According to r²SCAN+rVV10, RbMo2SbO8 [C2/c] has a density of 5.34 g/cm³, an energy above competing phases of 27 meV/atom and a cohesive energy of 5.24 eV/atom.
According to r2SCAN, orthorhombic sodium lanthanum zirconium oxide NaLaZrO4 [#62] has a magnetic moment of 0.0 μB/atom.
According to r²SCAN+rVV10, rhombohedral PbS2Sb2Se2 [#166] has a hole mass in the heaviest direction of 0.27 mₑ, a holes' distance to the next band at their edge of 1.47 eV, an electrons' least distance to the next band, among the states near their edge of 0.79 eV, a holes' least distance to the next band, among the states near their edge of 1.10 eV and a greatest mass of either carrier in any direction of 0.27 mₑ.
At the linear response in PBEsol level, tetragonal intermetallic Nb2MoAl [#131] shows an electron-phonon coupling λ of 1.52.
At the HSE06 level, rhombohedral sodium calcium rhenium oxide NaCa2ReO6 [#148] shows a calculated least direct gap of 3.88 eV.
According to a fit to the RPA's screening (on r²SCAN's bands), monoclinic ordered Hg0.5Cd0.5P2 [#7] has an inverse range of the screening of 1.22 Å⁻¹.
At the phonons alone in r²SCAN, at 300 K level, tetragonal intermetallic ZrIn3 [#139] shows a mean free path of electrons at 300 K in r2SCAN of 13.8 nm.
According to r2SCAN, rhombohedral molybdenum gallium germanide MoGa3Ge [#166] has a magnetic moment of 0.0 μB/atom.
At the r2SCAN level, MgAl2S4 [Fd-3m] shows a static dielectric constant of 10.
According to r²SCAN+rVV10, triclinic barium indium telluride BaIn2Te4 [#1] has a formation energy of -0.9 eV/atom.
According to at 0 K, r²SCAN+rVV10, orthorhombic Br2ClCsGe [#36] has a largest clamped Pockels coefficient r of 14.82 pm/V, a largest clamped n³r of 103.2 pm/V and a clamped n³r over the permittivity along the field in the best direction of 8.02 pm/V.
According to r²SCAN, from the Fermi surface, tetragonal tantalum molybdenum telluride TaMoTe [#129] has a mean plasma frequency of 3.75 eV.